Computed values

HSE run on Sr2TeSeV4O16 (C2/m) finished: computed band gap = 2.43 eV
PET-OMat-S (machine-learned potential) run on Fe3Co2Ni3 (P3m1) finished: elastic constant C11 = 119.9 GPa, elastic constant C12 = -29.98 GPa, elastic constant C13 = -89.23 GPa, elastic constant C33 = 149.2 GPa, elastic constant C44 = 77.27 GPa
TM run on BaPtSnGe2 (I4mm), neutral interstitial O, 25-atom cell, from the pure elements (remark: doubtful: it includes the strain energy of another functional's geometry) finished: formation energy = -2.40 eV
HSE run on Fe2Co2Ge, (0001)-cut slab, about 12 Å thick (on the ordered crystal's own axes) finished: magnetic moment = 1.87 μB/atom
vdW-DF3-opt1 run on RuIrCuAl (P4mm), (110) surface, 4.0 Å film finished: density of states within about 0.2 eV of the Fermi level = 1.234 states/eV per atom
r²SCAN run on MgSn2 (R32), Zn on the Mg site, 1 in 8 (remark: doubtful: it includes the strain energy of another functional's geometry) finished: substitution energy = 0.60 eV
PET-OMat-S (machine-learned potential) run on ordered Zr2.5Ti0.5Pd5 (I4mm) (remark: doubtful: the cell and its end members may not have kept one structure) finished: energy of mixing from Ti3Pd5 and Zr3Pd5 in the P4/mmm structure = 5.101 meV/atom
r2SCAN+D3(BJ)-ATM run on LuBiO3 (Pnma), Ti on the Bi site, 12.5% Ti finished: net spin moment of the cell = 1 μB, largest spin moment on one atom = 0.153 μB
GGA-PBEsol run on Sn3Sb2Se6 (P-31m) finished: formation energy = -0.30 eV/atom
GW (G0W0 from HSE06) run on GaIn2N3 (Cc) finished: median energy of the optical transitions = 6.593 eV
HSE run on ordered SbTeSe0.25S0.75 (P1) (remark: doubtful: this method may have relaxed the cell to another structure than the given one) finished: computed band gap = 1.31 eV
PET-MAD-S 1.6+D3(BJ) (machine-learned potential) run on BaAuSbTe3 (P2_1/m) finished: formation energy = -0.73 eV/atom